DFT results

When a neutral native Zr interstitial in tetragonal HfZr$_3$O$_8$ [P$\bar{4}$2m, No. 111] (24-atom cell, from the pure elements) is calculated with MACE-MPA-0 (machine-learned potential), the E$_f$ is 4.53 eV.
We ran PET-MAD-S 1.6 (machine-learned potential) on a neutral missing N atom (site 2 of 2) in hexagonal In$_3$N$_2$As [P6$_3$mc, No. 186] (36-atom cell, from the pure elements) and found that its E$_f$ is 1.30 eV.
We ran PBE+D3(BJ) on a neutral missing Pt atom in trigonal TiPt$_2$Se$_6$ [P$\bar{3}$m1, No. 164] (36-atom cell, from the pure elements) and found that its E$_f$ is 3.11 eV.
We ran MACE-MPA-0+D3(BJ) (machine-learned potential) on a neutral Pb-on-Ba antisite in Ba2ZrPbO6 [Fm-3m] (40-atom cell, from the pure elements) and found that its E$_f$ is 4.38 eV.
When a neutral C antisite on the Si site (site 1 of 3) in monoclinic SnSi$_5$C$_6$ [C2, No. 5] (36-atom cell, from the pure elements) is calculated with r2SCAN+rVV10 (remark: doubtful: it includes the strain energy of another functional's geometry), the E$_f$ is 4.41 eV.
When neutral Kr in an interstitial position in trigonal Sn$_3$GeS$_4$Se$_4$ [P$\bar{3}$m1, No. 164] (36-atom cell, from the pure elements) is calculated with r2SCAN+D3(BJ), the E$_f$ is 1.71 eV.
We ran PBE+D3 on a neutral missing C atom (site 1 of 3) in a sheet of PbSi$_3$C$_3$Sn (32-atom cell, from the pure elements) (remark: doubtful: it includes the strain energy of another functional's geometry) and found that its E$_f$ is 2.46 eV.
We ran PBEsol+D3(BJ) on a neutral missing N atom (next to 1 Ge and 2 Si) in tetragonal GeSi$_5$N$_8$ [I$\bar{4}$, No. 82] (28-atom cell, from the pure elements) (remark: doubtful: it includes the strain energy of another functional's geometry) and found that its E$_f$ is 4.56 eV.